Formula; Symmetry; System; Method; Remark; Result
bare TiN(100); -; "reaction Mo(C6H6)2 → C12H11Mo* + H* (by C-H scission, on the surface's metal atoms) at a full inhibitor layer of aniline (bound by aniline → C6H6N* + ½ H2; 4.5 per nm²), 1.78 nm² cell"; r2SCAN+rVV10; a spectator ligand has slipped on or left its metal; "Bader net atomic charge of the reacting Ti at the saddle point 1.93 e; Bader net atomic charge of the reacting C at the saddle point -0.50 e; Bader net atomic charge of the reacting H at the saddle point 0.39 e"
reaction SiHI3* → SiI3* + H* on Ru/Si-terminated CsCl-type RuSi(110); -; -; RPBE//rev-vdW-DF2; "the path may rise further; it probably has a faster way to split; only an estimate, as no saddle converged"; transition-state energy relative to the gas-phase reactant 0.43 eV
amorphous oxide with a metal composition of In:Ga:Zn = 5:1:3; -; "O atom (bonded to 4 In; 3.65 Å from the defect) at interstitial H (charge -1; as a hydroxyl; nearest metals Zn at 2.7 Å, In at 2.8 Å, In at 2.8 Å, In at 2.8 Å and Zn at 2.9 Å)"; r2SCAN; "not checked against measurements; a learned potential made the glass; it may ionize in a larger cell; metals trap two of the electrons, and in HSE06 such forms are almost never as stable as charge +1; includes a lasting rearrangement of the glass; without the cell's charged background, about 0.2 eV higher per unit of positive charge; with the core hole its sign may differ"; "O 1s binding energy shift in the initial-state approximation, relative to the O mean in the pristine film -0.26 eV; initial-state ΔBE(O 1s) vs. the same atom without the defect 0.03 eV"
cubic diamond (C); -; Ti on a lattice site, each chemical potential set to the energy per atom of the pure element; HSE06; "a hybrid suits this metal reservoir poorly; not checked against measurements"; "defect formation enthalpy with the Fermi energy at midgap 8.87 eV; preferred defect charge q with the electron chemical potential at mid-gap 0.00 e; E_form at the VBM (q = +1) 8.86 eV; E_form at the VBM (q = 0) 8.87 eV; E_form at the VBM (q = -1) 12.99 eV"
uncovered Ru(0001) compared with a SiOCH surrogate, methylated amorphous SiO2 carrying 2.8 Si-bound CH3 and 1.4 OH per nm²; -; initial uptake of dicarbonyl(cyclopentadienyl)cobalt with no inhibitor, precursor gas at 10 Pa; transition-state theory on r2SCAN+rVV10 (no better than guessing on published processes); "this method missed its lab check on sticking probabilities; first steps on ideal surfaces, not a film's selectivity; one patch of a glass that a learned potential made; the slab may have a lower form; this approach missed its lab check on selectivity; uptake on Ru(0001) may be too high"; "lg of the substrate-to-substrate uptake rate ratio, Ru(0001) divided by SiOCH, T = 150 °C 19.4; lg of the substrate-to-substrate uptake rate ratio, Ru(0001) divided by SiOCH, T = 250 °C 15.9; lg of the substrate-to-substrate uptake rate ratio, Ru(0001) divided by SiOCH, T = 350 °C 13.9"
C interstitial in a TiN(001)/amorphous HfO2/TiN(001) stack containing 5.2 additional O per nm²; -; in the terminating plane of the electrode at interface 1, density 8.6×10¹³ cm⁻²; LAK; "one site in one model; includes another atom's leaving its site"; Bader charge of the C atom -0.49 e
Si; Fd-3m; slip by 1/2[1-10] on (111), in the shuffle set, under 3% tensile strain along the plane's normal, counting the work against that constant stress; PBEsol on r2SCAN geometries; not checked against measurements; unstable stacking fault energy γ_usf with in-plane relaxation also allowed 1467 mJ/m²
wurtzite ZnO; -; Zn-site Mn, total magnetization (μB): 3 for q = +2, 4 for q = +1; HSE06 + one-dimensional multiphonon theory; "from an extrapolated curve; other routes probably dominate; such values missed their lab check badly, and real capture can be far faster"; "direct non-radiative multiphonon capture cross-section for electrons at 300 K, defect initially in charge state +2 3.2e-20 cm²; direct non-radiative multiphonon capture cross-section for electrons at 150 K, defect initially in charge state +2 2.2e-20 cm²; direct non-radiative multiphonon capture cross-section for electrons at 450 K, defect initially in charge state +2 6.3e-20 cm²; nonradiative electron capture coefficient at 300 K, direct multiphonon emission, for a center initially in charge state +2 7.5e-13 cm³/s; Eσ for electron capture near 300 K, initial charge state q = +2 0.04 eV"
clean ruthenium (0001) surface; -; "reaction [C4H6O]H* + RuO4 → [C4H6O]ORuO2(OH)* at a full inhibitor layer of butanal (bound by butanal → C4H7O* + ½ H2; 3.8 per nm²), 1.57 nm² slab cell, gas phase at 10 Pa"; transition-state theory on rev-vdW-DF2//r2SCAN+rVV10; "not checked against measurements; its electronic state is in doubt; the adsorbed precursor is ionized, so this holds only at about one per cell; with estimated vibrations"; "activation energy for reaction out of the adsorbed state from the Arrhenius equation at 250 °C 0.54 eV; log10 of the first-order rate constant for reaction of the adsorbed species, in s⁻¹, at 250 °C 6.2"
wurtzite GaN; -; defect pair of F at an interstitial site and H at an interstitial site, charge +1, spin 1/2, about C1 symmetry, nucleus: Ga with 4 N at 1.93 to 1.96 Å, 4.32 Å from the atom with the most spin; PBEsol on HSE06 geometries; "a lower, rearranged state exists; the isotropic part lacks core polarization"; "isotropic hyperfine parameter a(⁶⁹Ga) 21.6 MHz; axial hyperfine coupling constant b of ⁶⁹Ga (with A∥ = a + 2b) 6.18 MHz"
amorphous oxide of In and Ga in the atomic ratio 1:1; -; "In atom (neighbours O at 2.07, 2.15, 2.16, 2.19 and 2.30 Å; nearest metal Ga at 3.08 Å; 4.47 Å from the defect) at interstitial H (charge 0; as H on metal; nearest metals Ga at 1.9 Å, Ga at 2.5 Å, In at 2.7 Å, Ga at 2.7 Å and In at 2.7 Å)"; LAK on r2SCAN geometries; "a learned potential made the glass; this form is never the stable one in HSE06"; "s-like net spin within the atom's PAW radius 0.003 electrons; atomic p spin population (PAW sphere) 0.004 electrons; nd↑ − nd↓ in the atom's PAW sphere 0.001 electrons"
clean copper (111) surface; -; "reaction Ru(EtCp)(NC4H4) → C11H12NRu* + H* (by C-H scission; Ru(EtCp)(NC4H4) = (ethylcyclopentadienyl)(pyrrolyl)ruthenium), 0.88 nm² slab cell, gas phase at 10 Pa"; transition-state theory on optB88-vdW//r2SCAN+rVV10; "r2SCAN+rVV10 missed its lab check on sticking probabilities; a lower, reacted state exists; assumes that the H is carried off; crowded by its periodic images; with estimated vibrations"; "log10 of the net rate per site in s⁻¹ at 150 °C, for this reaction in the absence of competing ones -6.9; log10 of the net rate per site in s⁻¹ at 250 °C, for this reaction in the absence of competing ones -3.5; log10 of the net rate per site in s⁻¹ at 350 °C, for this reaction in the absence of competing ones -2.9; log10 of the net rate per site in s⁻¹ at 450 °C, for this reaction in the absence of competing ones -2.5"
fourth transition state in the aqueous cleavage of the Si-N bond of SiH2(NH2)-NHSiH3 (a cluster model of hydrogen-rich nitride or polysilazane) by water (helped by H3PO4); -; "3 further explicit waters, etchant at 1 mol/L, associative path; at this point: H transfer"; ωB97M-V/SMD//B3LYP-D4; -; "Wiberg bond order between the central Si and the leaving N 0.46; IAO partial charge of the central Si 1.24 e; IAO charge on the leaving N -0.93 e"
a-TiO2 (4.1 OH/nm²); -; reaction OH* + BuSH → SBu* + H2O (BuSH = butanethiol), 1.46 nm² supercell; HSE06-D3(BJ)//r2SCAN+rVV10; "r2SCAN+rVV10 missed its lab check on barriers; one patch of a glass that a learned potential made"; "reaction barrier from the adsorbed state 0.40 eV; ETS − E(separated reactants) -0.87 eV"
short-circuited SrMoO3(001)/wurtzite AlN(0001)/SrMoO3(001) capacitor with MoO2-terminated electrodes; -; 8 cation planes thick, cubic perovskite SrMoO3 strained to fit the film, single domain; r2SCAN+rVV10; "this method missed its lab check; an electrode reconstructed; an interface reacted; sensitive to spin; includes any change in the interface's bonding"; "ΔφBn on switching P from pointing toward the electrode to pointing away from it 1.34 eV; change in electron Schottky barrier height on polarization reversal, scaled to a thick film (P away from minus toward the electrode) 1.41 eV; effective screening length λ 0.046 angstrom"
gas-phase dissociative electron attachment e⁻ + BCl2(StBu) → BCl2⁻ + StBu; -; -; PBE0-D3(BJ)//ωB97X-D3(BJ); not checked against measurements; thermochemical threshold at 0 K 3.16 eV